* trigonal Ti3W3Al2C4 (P3m1, no. 156): MACE-MPA-0 (machine-learned potential) bulk modulus B 235 GPa
* orthorhombic AlB3N4 (Imm2, no. 44), at 6 GPa: r2SCAN+D3(BJ) (remark: doubtful) average electron effective mass 0.82 m0